DFT results

At the DFT-r2SCAN level, InAlP2 (P-4m2) with Be on 6.25% of the In sites (6.8×10²⁰ cm⁻³) (ordered alloy, periodic array of neutral dopants, at the undoped r2SCAN lattice, site symmetry -42m) (remark: not checked against measurements) shows an average Be nearest-neighbor distance of 2.259 angstrom, a Be off-center displacement of 0.00 angstrom and an average first-shell distance around the replaced atom in the undoped lattice of 2.538 angstrom.